Calculated properties

Within ωB97M-V/SMD//B3LYP-D4 with no outer waters, [Pt(OH)2(H2O)2] in aqueous solution (sq. planar, 2S + 1 = 1) is found to have a lowest Pt–OH Wiberg bond index of 0.54, a largest Pt–hydroxide Wiberg bond order of 0.55 and a WBI for the Pt–O_water bond of 0.27.